Simulation summary

transition-state theory on rev-vdW-DF2//r2SCAN+rVV10 predicts that bis(2,4-dimethylpentadienyl)ruthenium adsorbed on a full inhibitor layer of acetic acid (bound by AcOH + OH* → C2H3O2* + H2O; 3.4 per nm²), less one molecule per cell, on amorphous SiO2 with 4.1 OH/nm² (surface cell area 1.45 nm²) (remark: not checked against measurements; one patch of a glass that a learned potential made; the slab has a lower form; with estimated vibrations) has a log10 of the molecular desorption rate constant in s⁻¹ at 150 °C of 11.8. transition-state theory on rev-vdW-DF2//r2SCAN+rVV10 gives HfI4 adsorbed on a full inhibitor layer of butylphosphonic acid (bound by BuPO3H2 → PC4H10O3* + ½ H2; 5.4 per nm²) on bare W(110) surface (surface cell area 1.48 nm²) (remark: not checked against measurements; with estimated vibrations) a log10 of the molecular desorption rate constant in s⁻¹ at 150 °C of 12.4. transition-state theory on r2SCAN+rVV10 gives bis(tert-butylimido)bis(dimethylamido)molybdenum adsorbed on a full inhibitor layer of ethanol (bound by EtOH → C2H5O* + ½ H2; 6.7 per nm²), less one molecule per cell, on clean (100) surface of TiN (surface cell area 1.78 nm²) (remark: not checked against measurements; with estimated vibrations) a log10 of the molecular desorption rate constant in s⁻¹ at 150 °C of 12.6. transition-state theory on optB88-vdW//r2SCAN+rVV10 predicts that MoO2Cl2 adsorbed on a full inhibitor layer of trichloro(propyl)silane (bound by Si(nPr)Cl3 + H* → SiC3H7Cl2* + HCl; 2.6 per nm²) on non-crystalline Si3N4 with 4.3 surface NH2 and 4.3 surface NH per square nanometer (surface cell area 1.16 nm²) (remark: not checked against measurements; one patch of a glass that a learned potential made; the slab has a lower form; with estimated vibrations) has a log10 of the molecular desorption rate constant in s⁻¹ at 250 °C of 11.3, a log10 of the molecular desorption rate constant in s⁻¹ at 400 °C of 12.5 and a log10 of the molecular desorption rate constant in s⁻¹ at 550 °C of 13.2.